Relaxed structures from a DFT study of interstitial O near the interface of amorphous ZrO2 on amorphous Al2O3

They can include metastable forms and reference structures, such as a clean host or a free molecule. Learned potentials proposed many of the starting structures, and made any amorphous part.

A periodic cell (Al52O159Zr40, charge -2), relaxed in r2SCAN:
251
Lattice="11 0 0 0 11 0 0 0 23.5601" pbc="T T T"
O 0.773 4.402 0.119
Zr 0.828 9.39 0.102
Zr 10.991 6.38 0.203
Al 3.185 7.125 0.226
O 10.016 10.112 0.222
Zr 4.627 1.979 0.516
O 9.694 3.006 0.542
O 7.291 7.19 0.473
O 3.72 5.41 0.617
O 3.066 0.565 0.916
Zr 8.071 1.965 0.91
Zr 4.513 9.871 1.006
O 1.523 7.525 1.149
Zr 8.245 8.875 1.092
O 10.036 7.846 1.381
O 8.121 0.05 1.453
O 0.935 1.775 1.525
O 7.507 4.809 1.519
O 4.416 7.654 1.495
O 6.285 9.451 1.716
Zr 5.468 5.642 1.811
O 4.978 3.552 1.965
O 10.262 5.45 2.027
O 5.29 0.824 2.226
Zr 0.101 3.588 2.186
O 0.811 9.836 2.194
Zr 2.039 0.44 2.737
O 3.398 9.782 2.784
O 7.421 1.954 2.941
O 1.744 4.317 2.967
Zr 0.358 7.969 3.009
O 6.986 6.722 3.19
O 8.31 9.159 3.228
Zr 7.075 10.849 3.163
Zr 8.504 5.348 3.298
O 9.598 3.495 3.641
O 4.53 6.025 3.6
O 2.135 7.105 3.619
Zr 3.949 8.038 3.616
Zr 5.287 2.443 3.661
O 3.336 1.481 3.977
O 6.917 4.034 4.218
O 9.727 6.96 4.162
O 0.888 0.853 4.405
O 5.744 9.289 4.387
Zr 2.702 5.129 4.482
O 8.747 0.403 4.581
O 4.327 3.812 4.762
Zr 7.536 8.009 4.755
O 0.308 8.977 4.79
Zr 8.334 2.417 4.954
O 6.339 1.492 5.268
Zr 10.478 10.757 5.463
O 1.779 3.528 5.551
O 3.497 8.327 5.618
O 7.6 6.121 5.672
Zr 2.335 1.543 5.86
Zr 5.831 4.823 5.882
O 1.455 6.117 5.938
O 9.035 8.982 5.926
Zr 10.57 7.357 6.126
O 10.068 2.014 6.194
O 10.114 5.313 6.307
O 4.116 0.557 6.418
O 4.073 5.877 6.399
Zr 4.837 9.617 6.381
O 6.623 8.575 6.619
O 7.684 3.496 6.662
O 1.346 10.985 6.739
Zr 0.737 4.298 7.093
O 4.899 3.381 7.198
Zr 5.821 1.573 7.444
Zr 2.826 7.107 7.374
O 0.995 8.236 7.404
O 7.862 0.866 7.59
Zr 8.452 5.252 7.567
Zr 7.965 9.771 7.617
O 9.997 10.569 7.562
O 1.605 2.468 7.866
O 6.402 5.471 7.861
O 9.35 7.276 7.87
O 3.739 8.89 8.088
O 5.877 10.488 8.05
Zr 9.648 1.713 8.162
O 10.044 3.833 8.398
O 1.598 5.611 8.402
Zr 0.839 9.984 8.453
Zr 5.113 4.405 8.979
O 4.131 1.2 9.08
O 6.283 2.619 9.197
O 0.074 0.857 9.484
O 4.107 6.212 9.451
O 8.39 9.364 9.515
O 8.51 5.578 9.632
Zr 4.34 10.183 9.646
O 3.249 3.767 9.691
Zr 2.234 1.92 9.769
O 2.24 10.586 9.832
Zr 9.485 7.476 9.957
O 0.053 8.826 10.028
O 8.976 2.215 10.067
O 5.771 8.605 10.225
Zr 2.154 5.441 10.37
O 2.245 7.506 10.395
O 0.881 3.786 10.634
Zr 9.578 4.09 10.603
O 5.818 0.056 10.857
Zr 5.514 2.032 10.999
O 5.558 4.178 11.044
O 10.644 6.115 11.095
Zr 4.443 7.365 11.124
Zr 7.283 9.693 11.226
Zr 10.194 0.911 11.42
O 3.623 1.798 11.512
O 3.653 9.233 11.506
O 8.44 7.909 11.623
Zr 1.533 9.015 11.615
O 1.247 1.49 11.768
O 8.243 0.399 11.918
O 10.161 2.791 12.238
O 8.226 4.504 12.151
O 3.204 5.931 12.184
O 6.151 6.634 12.223
Al 6.505 4.901 12.266
O 10.89 10.148 12.302
Al 0.869 3.252 12.364
Al 2.68 1.273 12.93
O 6.417 2.147 12.859
Al 10.753 6.322 12.882
Al 7.534 7.402 13.135
O 1.095 7.508 13.062
O 6.958 9.153 13.191
O 0.623 4.823 13.251
O 2.053 10.498 13.405
Al 8.073 1.395 13.474
O 2.155 2.932 13.579
O 9.081 6.364 13.692
O 4.178 0.665 13.828
Al 2.713 6.589 13.797
O 9.78 0.791 13.855
O 6.589 4.66 14.026
Al 8.376 4.589 14.113
O 3.526 8.198 14.109
Al 0.257 10.703 14.065
Al 5.573 1.573 14.327
O 8.608 2.859 14.438
Al 3.535 10.026 14.412
O 4.346 5.888 14.643
O 6.981 0.52 14.678
Al 6.815 9.758 14.848
Al 1.479 4.082 14.871
O 6.74 7.322 14.899
O 0.804 1.193 15.104
Al 10.169 2.13 15.101
Al 4.88 7.555 15.168
Al 5.365 4.638 15.278
O 1.923 5.824 15.261
O 5.146 9.502 15.417
O 10.76 9.647 15.403
O 5.17 2.846 15.501
O 10.789 3.823 15.509
O 8.177 9.191 15.823
O 8.389 5.211 15.947
O 2.981 10.734 15.95
Al 8.15 7.312 16.077
Al 2.145 1.298 16.236
O 2.348 3.161 16.181
O 9.926 7.083 16.388
O 9.565 1.21 16.496
Al 10.187 5.177 16.613
Al 9.286 10.408 16.553
Al 0.009 8.451 16.688
O 4.274 7.383 16.833
O 5.808 4.878 17.029
Al 2.206 6.228 17.004
Al 4.287 10.274 17.169
O 5.213 0.728 17.331
Al 5.436 2.395 17.265
O 1.568 7.9 17.346
O 7.182 2.808 17.474
Al 7.594 4.599 17.456
O 0.654 5.493 17.544
Al 8.432 1.62 17.75
O 7.296 7.152 17.653
O 10.303 9.68 17.834
O 7.971 10.935 17.812
O 2.458 1.497 17.935
Al 2.511 3.339 17.97
Al 5.555 7.613 17.999
O 9.514 4.307 18.072
O 3.149 5.149 18.058
O 5.512 9.345 18.196
O 2.918 10.028 18.399
O 4.374 3.135 18.553
Al 4.863 4.939 18.622
Al 2.047 8.633 18.893
Al 6.891 10.162 18.929
O 1.115 3.499 19.096
Al 0.095 4.99 19.214
O 7.535 5.058 19.186
O 9.035 2.019 19.322
O 5.249 6.543 19.338
Al 7.952 6.878 19.412
Al 2.611 0.465 19.463
Al 10.615 10.338 19.471
O 9.686 6.717 19.612
O 0.772 0.612 19.686
O 7.662 8.756 19.688
Al 8.739 3.804 19.76
O 0.579 8.916 19.87
O 1.07 6.168 20.188
O 2.95 7.887 20.171
O 6.667 0.387 20.259
O 2.677 1.98 20.446
Al 0.915 2.276 20.373
O 5.287 4.376 20.46
Al 3.915 3.162 20.622
Al 10.914 7.447 20.596
O 9.382 10.753 20.634
Al 8.19 1.295 20.746
O 10.222 4.111 20.696
O 3.658 10.617 20.761
O 7.721 3.051 21.03
Al 2.65 6.278 21.025
O 7.211 6.835 21.125
Al 5.633 6.018 21.184
O 2.938 4.501 21.329
Al 5.233 0.197 21.407
Al 7.103 8.561 21.362
Al 3.855 8.834 21.392
O 5.546 9.274 21.476
O 5.007 2.139 21.604
Al 6.277 3.417 21.878
O 4.264 6.895 21.908
O 0.474 2.374 22.096
O 10.865 7.901 22.305
Al 9.192 10.564 22.369
O 8.45 1.119 22.512
Al 10.373 3.74 22.549
O 6.297 5.036 22.642
O 8.018 9.305 22.582
O 1.932 6.319 22.674
O 1.298 10.959 22.68
O 9.398 5.333 22.865
Al 2.527 4.546 23.121
O 3.158 8.882 23.1
O 5.277 0.187 23.186
Al 1.579 1.543 23.374
O 2.9 2.814 23.377
O 6.499 2.659 23.522
Al 7.767 5.627 23.468

A periodic cell (Al52O159Zr40, charge -1, net moment 1 μB), relaxed in r2SCAN:
251
Lattice="11 0 0 0 11 0 0 0 23.5601" pbc="T T T"
O 0.712 4.491 0.116
Al 3.27 7.131 0.069
Zr 0.027 6.545 0.172
Zr 1.121 9.499 0.219
Zr 4.622 2.24 0.437
O 9.595 3.09 0.492
O 3.72 5.404 0.534
O 7.037 7.205 0.523
O 2.411 0.089 0.766
Zr 8.111 1.809 0.824
O 10.038 8.218 1.065
Zr 8.007 8.855 1.087
Zr 4.422 9.983 1.056
O 1.663 7.581 1.211
O 4.344 7.776 1.422
O 8.473 10.93 1.449
O 0.902 1.913 1.596
O 7.455 4.949 1.584
O 6.266 9.756 1.766
Zr 5.354 5.793 1.878
O 4.46 1.082 2.03
O 4.996 3.692 2
Zr 0.025 3.728 2.12
O 10.232 5.795 2.098
O 0.818 9.743 2.422
O 7.028 1.707 2.654
Zr 2.053 0.552 2.791
O 3.423 9.894 2.839
O 1.631 4.289 3.043
Zr 10.693 8.064 3.043
O 8.486 8.957 3.138
Zr 2.971 7.954 3.239
Zr 8.332 5.326 3.371
O 3.948 6.161 3.374
O 6.684 6.688 3.36
Zr 7.364 10.789 3.358
O 9.493 3.537 3.545
Zr 5.164 2.419 3.605
O 1.282 7.003 3.854
O 3.267 1.612 4.114
O 6.954 3.957 4.234
O 8.972 0.635 4.318
O 9.409 6.951 4.382
O 0.922 0.76 4.491
O 6.097 9.609 4.507
Zr 2.619 5.036 4.569
O 4.384 3.952 4.691
Zr 7.468 7.944 4.888
Zr 8.329 2.487 5.016
O 10.98 8.953 4.96
O 6.4 1.518 5.196
O 3.429 8.35 5.189
O 1.795 3.433 5.637
Zr 10.406 10.792 5.562
O 7.515 6.007 5.75
O 8.596 9.466 5.771
Zr 2.312 1.436 5.965
Zr 5.816 4.773 5.982
Zr 10.847 7.163 6.092
O 1.561 5.955 6.159
Zr 4.754 9.459 6.151
O 4.119 0.428 6.297
O 10.036 1.982 6.284
O 10.163 5.169 6.286
O 4.149 5.922 6.473
O 7.705 3.458 6.719
O 6.466 8.325 6.678
O 1.301 10.873 6.797
O 4.838 3.281 7.188
Zr 0.723 4.148 7.203
Zr 5.745 1.442 7.394
O 1.074 8.113 7.467
O 7.784 0.806 7.593
Zr 8.477 5.239 7.561
Zr 7.793 9.694 7.605
O 9.933 10.488 7.631
Zr 2.862 6.93 7.658
O 9.4 7.281 7.71
O 1.575 2.355 7.911
O 5.804 10.39 7.935
O 6.416 5.309 7.987
O 3.736 8.774 7.984
Zr 9.545 1.629 8.244
O 10.003 3.753 8.444
O 1.532 5.477 8.544
Zr 0.762 9.888 8.476
O 3.977 1.036 8.898
Zr 5.078 4.24 9.022
O 6.174 2.441 9.205
O 4.08 6.089 9.429
O 0.028 0.79 9.532
O 8.392 9.284 9.506
Zr 4.314 10.081 9.543
O 8.576 5.586 9.606
Zr 2.241 1.801 9.783
O 3.202 3.671 9.791
Zr 9.482 7.447 9.926
O 2.198 10.449 9.855
O 8.918 2.177 10.128
O 0.057 8.741 10.073
O 5.792 8.519 10.161
O 2.284 7.439 10.319
Zr 2.11 5.362 10.493
O 0.814 3.726 10.649
Zr 9.598 4.056 10.624
O 5.846 10.979 10.692
Zr 5.627 1.921 11.097
O 5.6 4.076 11.065
O 10.669 6.081 11.099
Zr 4.482 7.294 11.083
Zr 7.287 9.628 11.201
Zr 10.196 0.856 11.465
O 3.711 1.626 11.46
O 3.695 9.146 11.474
O 8.466 7.864 11.616
Zr 1.575 8.975 11.591
O 1.292 1.45 11.773
O 8.231 0.344 11.947
O 8.251 4.475 12.159
O 3.256 5.925 12.205
O 6.18 6.585 12.213
O 10.174 2.733 12.278
Al 6.528 4.853 12.281
O 10.947 10.118 12.317
Al 0.884 3.184 12.373
Al 2.746 1.236 12.916
O 6.479 2.124 12.933
Al 10.786 6.297 12.877
O 1.144 7.472 13.04
Al 7.562 7.364 13.13
O 0.687 4.795 13.214
O 6.965 9.114 13.177
O 2.118 10.48 13.403
Al 8.119 1.355 13.519
O 2.227 2.913 13.549
O 9.12 6.332 13.694
O 4.253 0.653 13.825
Al 2.76 6.599 13.807
O 9.818 0.753 13.874
O 6.623 4.64 14.045
Al 8.411 4.568 14.137
O 3.566 8.197 14.136
Al 0.322 10.686 14.073
Al 5.627 1.548 14.403
Al 3.589 10.021 14.422
O 8.646 2.836 14.466
O 7.032 0.483 14.72
O 4.389 5.88 14.664
Al 1.529 4.088 14.842
Al 6.861 9.715 14.844
O 6.784 7.321 14.909
O 0.86 1.204 15.084
Al 10.222 2.128 15.1
O 1.956 5.83 15.249
Al 4.92 7.548 15.183
Al 5.409 4.633 15.307
O 5.192 9.499 15.436
O 10.821 9.647 15.411
O 10.831 3.837 15.485
O 5.216 2.838 15.553
O 8.23 9.185 15.825
O 3.055 10.78 15.943
O 8.426 5.216 15.962
Al 8.203 7.314 16.087
Al 2.2 1.331 16.221
O 2.383 3.193 16.168
O 9.977 7.08 16.384
O 9.637 1.224 16.509
Al 10.236 5.186 16.606
Al 9.324 10.421 16.55
Al 0.05 8.455 16.698
O 4.32 7.376 16.847
Al 2.254 6.242 16.991
O 5.856 4.902 17.056
Al 4.345 10.299 17.166
Al 5.492 2.407 17.319
O 1.624 7.911 17.33
O 5.298 0.733 17.391
O 7.237 2.844 17.52
Al 7.643 4.646 17.496
O 0.708 5.496 17.535
O 7.355 7.174 17.673
Al 8.502 1.657 17.753
O 10.32 9.676 17.83
O 8.02 10.976 17.808
O 2.539 1.542 17.914
Al 2.531 3.377 17.963
Al 5.609 7.628 17.999
O 9.561 4.355 18.089
O 3.19 5.17 18.065
O 5.546 9.352 18.2
O 2.97 10.06 18.372
O 4.41 3.162 18.581
Al 4.902 4.974 18.633
Al 2.131 8.649 18.867
Al 6.902 10.226 18.902
O 1.148 3.533 19.125
Al 0.144 5.04 19.217
O 7.599 5.111 19.236
O 9.1 2.058 19.329
Al 2.658 0.494 19.429
O 5.305 6.58 19.353
Al 8.009 6.951 19.445
Al 10.681 10.373 19.435
O 0.809 0.674 19.566
O 9.739 6.841 19.641
O 7.69 8.845 19.703
Al 8.797 3.841 19.774
O 0.676 8.976 19.822
O 1.131 6.239 20.145
O 3.052 7.915 20.147
O 6.693 0.426 20.255
Al 0.957 2.272 20.368
O 5.33 4.423 20.446
O 2.717 1.987 20.453
Al 3.955 3.192 20.575
Al 0.007 7.544 20.59
O 9.473 10.805 20.634
Al 8.242 1.281 20.728
O 10.236 4.264 20.719
O 3.767 10.633 20.707
Al 2.696 6.304 20.993
O 7.835 3.052 21.075
Al 5.703 6.07 21.173
O 7.256 6.941 21.16
O 2.967 4.515 21.323
Al 5.269 0.281 21.439
Al 7.231 8.675 21.401
Al 3.957 8.886 21.36
O 5.062 2.207 21.574
O 5.657 9.361 21.665
Al 6.356 3.455 21.842
O 4.312 6.935 21.922
O 0.375 2.393 22.065
O 1.404 10.9 22.15
O 0.04 8.069 22.292
Al 9.429 10.621 22.384
O 8.33 0.981 22.5
Al 10.328 3.841 22.531
O 6.362 5.062 22.589
O 1.933 6.342 22.634
O 8.348 9.254 22.624
O 9.392 5.499 22.931
O 3.145 8.916 23.014
Al 2.473 4.525 23.093
O 5.065 0.339 23.221
Al 1.332 1.401 23.357
O 2.76 2.737 23.376
O 6.551 2.712 23.515
Al 7.729 5.679 23.52
O 10.728 10.962 23.486

A periodic cell (Al52O159Zr40), relaxed in r2SCAN:
251
Lattice="11 0 0 0 11 0 0 0 23.5601" pbc="T T T"
O 2.729 2.724 0.02
Zr 0.026 6.521 0.116
Al 3.278 7.104 0.066
O 6.651 2.679 0.15
O 0.683 4.488 0.155
O 6.995 7.335 0.431
Zr 1.153 9.409 0.415
Zr 4.626 2.279 0.531
O 9.647 3.036 0.545
O 2.336 0.102 0.645
O 3.742 5.378 0.561
Zr 8.219 1.706 0.961
O 10.114 8.248 1.055
Zr 8.039 8.9 1.111
Zr 4.494 9.968 1.068
O 1.685 7.481 1.239
O 7.391 5.091 1.406
O 4.361 7.762 1.425
O 8.679 10.864 1.518
O 0.836 1.876 1.726
O 6.333 9.845 1.785
Zr 5.329 5.811 1.889
O 4.383 1.064 2.047
O 5.015 3.666 2.062
Zr 0.038 3.775 2.148
O 10.201 5.833 2.084
O 0.837 9.691 2.452
O 7.014 1.575 2.69
Zr 2.108 0.558 2.82
O 3.389 9.857 2.755
O 1.639 4.298 3.087
Zr 10.616 7.98 3.075
O 8.483 8.857 3.145
Zr 8.284 5.306 3.199
Zr 2.932 7.92 3.259
O 3.916 6.143 3.397
O 6.651 6.654 3.375
O 9.466 3.565 3.49
Zr 7.437 10.712 3.57
Zr 5.205 2.364 3.651
O 1.219 7.01 3.923
O 9.101 0.739 4.206
O 3.3 1.591 4.15
O 6.959 3.942 4.198
O 9.343 6.858 4.387
O 0.997 0.705 4.505
O 6.011 9.482 4.465
Zr 2.657 4.985 4.642
O 4.405 3.897 4.731
Zr 7.435 7.869 4.901
Zr 8.344 2.515 5.003
O 10.827 8.918 4.985
O 6.491 1.418 5.186
O 3.376 8.37 5.168
Zr 10.399 10.819 5.528
O 8.382 9.719 5.597
O 1.807 3.379 5.673
O 7.42 6.005 5.833
Zr 2.35 1.393 6.026
Zr 5.795 4.731 6.041
Zr 10.858 7.117 6.089
O 1.563 5.897 6.192
Zr 4.742 9.406 6.167
O 4.16 0.376 6.268
O 10.017 1.969 6.288
O 10.144 5.156 6.317
O 4.127 5.895 6.478
O 7.671 3.452 6.707
O 6.487 8.311 6.693
O 1.297 10.843 6.805
O 4.804 3.208 7.228
Zr 0.694 4.106 7.224
Zr 5.729 1.387 7.476
O 1.058 8.064 7.473
Zr 8.436 5.238 7.565
O 9.323 7.34 7.646
Zr 7.788 9.694 7.581
O 9.9 10.432 7.557
O 7.763 0.801 7.681
Zr 2.834 6.875 7.724
O 1.504 2.308 7.935
O 3.726 8.716 7.991
O 5.795 10.34 7.96
O 6.375 5.213 8.062
Zr 9.533 1.614 8.261
O 9.953 3.735 8.439
Zr 0.709 9.854 8.463
O 1.497 5.422 8.576
O 3.875 0.959 8.814
Zr 5.038 4.131 9.092
O 6.093 2.337 9.301
O 10.941 0.707 9.537
O 4.049 6.01 9.451
O 8.37 9.321 9.51
O 8.564 5.6 9.59
Zr 4.265 10.046 9.558
Zr 2.214 1.753 9.787
O 3.144 3.624 9.854
Zr 9.431 7.462 9.916
O 2.146 10.394 9.861
O 8.898 2.184 10.133
O 0.027 8.705 10.054
O 5.763 8.5 10.16
O 2.262 7.402 10.278
Zr 2.06 5.343 10.536
O 0.74 3.709 10.612
Zr 9.579 4.064 10.618
O 5.759 10.942 10.702
O 5.577 4.007 11.132
O 10.635 6.095 11.087
Zr 4.46 7.256 11.064
Zr 7.233 9.627 11.191
Zr 5.657 1.858 11.286
O 3.711 1.537 11.45
Zr 10.09 0.86 11.478
O 3.65 9.086 11.499
O 8.425 7.861 11.601
Zr 1.525 8.968 11.564
O 1.254 1.425 11.738
O 8.081 0.424 11.936
O 8.238 4.473 12.157
O 3.249 5.95 12.249
O 6.155 6.592 12.193
O 10.14 2.718 12.295
Al 0.847 3.149 12.319
Al 6.52 4.866 12.274
O 10.863 10.104 12.287
Al 2.718 1.224 12.906
Al 10.764 6.301 12.865
O 1.124 7.478 13.024
O 6.348 2.084 13.148
O 0.646 4.774 13.132
Al 7.533 7.367 13.123
O 6.963 9.12 13.179
O 2.055 10.448 13.34
O 2.207 2.92 13.468
Al 7.991 1.338 13.587
O 9.1 6.356 13.701
Al 2.743 6.642 13.832
O 4.161 0.645 13.916
O 9.72 0.726 13.862
O 6.637 4.774 14.031
Al 0.255 10.679 14.017
Al 8.401 4.575 14.13
O 3.499 8.215 14.293
Al 3.471 10.012 14.412
O 8.586 2.84 14.474
Al 1.477 4.047 14.747
O 7.03 0.409 14.799
Al 5.514 1.44 14.757
O 4.341 5.992 14.8
O 6.8 7.402 14.946
Al 6.89 9.646 14.879
O 0.817 1.201 14.971
Al 10.174 2.128 15.035
O 1.823 5.804 15.156
Al 5.442 4.759 15.294
Al 4.929 7.608 15.319
O 10.778 3.843 15.427
O 10.815 9.689 15.41
O 5.16 3.052 15.487
O 5.189 9.482 15.51
O 8.281 9.19 15.885
O 8.398 5.252 15.971
Al 8.323 7.287 16.034
O 2.91 10.664 15.951
O 2.286 3.111 16.077
Al 2.112 1.255 16.178
O 10.099 7.069 16.312
O 9.673 1.289 16.519
Al 10.144 5.113 16.601
Al 9.358 10.477 16.57
O 5.162 0.953 16.688
Al 0.081 8.504 16.678
Al 1.933 6.179 16.87
Al 4.404 10.393 17.041
O 5.883 5.003 17.068
O 4.754 7.388 17.124
Al 5.421 2.608 17.218
O 1.667 7.897 17.29
O 7.166 2.858 17.51
Al 7.602 4.656 17.577
O 0.562 5.409 17.591
Al 8.52 1.769 17.745
O 3.135 5.245 17.662
O 7.661 7.203 17.699
Al 2.572 3.343 17.809
O 10.419 9.747 17.844
O 8.115 0.059 17.862
O 2.421 1.473 17.883
O 9.413 4.244 18.043
Al 6.106 8.022 18.074
Al 4.72 5.818 18.219
O 5.764 9.719 18.156
O 4.275 3.148 18.428
O 3.154 10.056 18.367
Al 2.296 8.62 18.825
Al 7.146 10.313 19.059
O 1.39 3.563 19.186
Al 0.314 5.017 19.315
Al 2.788 0.489 19.435
O 9.01 2.095 19.385
O 7.583 5.042 19.413
O 5.856 6.957 19.403
Al 10.833 10.389 19.459
Al 8.041 6.883 19.551
O 0.986 0.643 19.84
Al 8.886 3.851 19.827
O 9.796 6.826 19.752
O 7.7 8.806 19.794
O 0.833 8.97 19.802
O 4.404 5.254 19.952
O 1.294 6.253 20.106
O 3.233 7.843 20.071
Al 3.902 3.492 20.225
O 6.824 0.429 20.398
O 2.987 1.98 20.451
Al 1.232 2.32 20.487
O 5.598 2.988 20.638
Al 0.146 7.538 20.588
O 9.561 10.796 20.614
O 10.396 4.252 20.681
Al 8.401 1.277 20.846
O 3.822 10.558 20.754
Al 2.9 6.144 20.948
Al 5.7 6.126 21.034
O 8.28 3.111 21.436
O 7.392 6.885 21.405
Al 3.997 8.804 21.392
Al 5.343 0.143 21.491
O 2.902 4.341 21.481
Al 7.29 8.634 21.524
O 5.293 2.032 21.749
O 5.709 9.323 21.773
O 4.382 6.966 21.981
O 0.474 2.381 22.115
Al 6.678 3.318 22.083
O 0.107 8.076 22.288
O 6.286 4.979 22.36
Al 9.585 10.564 22.375
Al 10.221 3.779 22.514
O 8.468 0.903 22.6
O 1.976 6.307 22.607
O 8.47 9.247 22.646
O 9.374 5.48 22.892
O 3.107 8.906 23.035
O 0.095 10.938 23.138
O 5.057 0.373 23.248
Al 2.448 4.496 23.176
Al 7.641 5.883 23.209
Al 1.256 1.487 23.554
